Calculations on Ti replacing Al (Ti$_\text{Al}$) (next to 4 P) in Al$_3$P$_2$As (space group P3m1) (substituted fraction x = 1/12) with DFT (PBEsol) yield a net spin magnetic moment per cell of 0.997 μB and a largest single-site spin moment (m$_{max}$) of 0.710 μB.
With LAK, we obtain for Au replacing Mg (Au$_\text{Mg}$) (site 3 of 3) in Mg$_2$ZnO$_3$ (space group P$\bar{6}$m2) (substituted fraction x = 1/16) a net spin magnetic moment per cell of 1 μB and a largest single-site spin moment (m$_{max}$) of 0.485 μB.
With WC, we obtain for Au replacing Zn (Au$_\text{Zn}$) in ordered Mg$_{0.6}$Zn$_{0.4}$O (space group C2/m) (substituted fraction x = 1/6) a net spin magnetic moment per cell of 1 μB and a largest single-site spin moment (m$_{max}$) of 0.446 μB.
Calculations on La replacing Sr (La$_\text{Sr}$) in BaSrSbVO$_6$ (space group F$\bar{4}$3m) (substituted fraction x = 1/4) with DFT (PBEsol) yield a net spin magnetic moment per cell of 8.999 μB and a largest single-site spin moment (m$_{max}$) of 1.589 μB.
Calculations on Se replacing Sb (Se$_\text{Sb}$) in KHgSb (space group P6$_3$/mmc) (x_Se = 12.5%) with DFT (PBEsol) (remark: doubtful: the moment doesn't fit the electron count, so bands are partly filled on this k-mesh) yield a net spin magnetic moment per cell of 0.553 μB and a largest single-site spin moment (m$_{max}$) of 0.090 μB.
With DFT (PBE), we obtain for a neutral Na-on-Te antisite in Na2Te (space group Fm-3m) (24-atom cell) a net spin magnetic moment per cell of 0.933 μB and a largest single-site spin moment (m$_{max}$) of 0.285 μB.
With DFT (PBE), we obtain for a neutral F interstitial in GeSi3O8 (space group Cmmm) (24-atom cell) a net spin magnetic moment per cell of 1 μB and a largest single-site spin moment (m$_{max}$) of 0.525 μB.
With r2SCAN meta-GGA, we obtain for Fe replacing Zn (Fe$_\text{Zn}$) (site 3 of 5) in MgZn$_5$O$_6$ (space group Cm) (x_Fe = 6.67%) (remark: doubtful: the moment doesn't fit the electron count, so bands are partly filled on this k-mesh) a net spin magnetic moment per cell of 4.262 μB and a largest single-site spin moment (m$_{max}$) of 3.366 μB.